DFT results

compound & symmetry & method & absorption cross section per unit volume of a small sphere in water from 400 to 700 nm [μm²/μm³] & absorption cross section per unit volume of a small sphere in water from 700 to 1350 nm [μm²/μm³] \\
\hline
tetragonal Mo10 P1 Si5 & I422, no. 97 & r2SCAN & 11 & 3.9 \\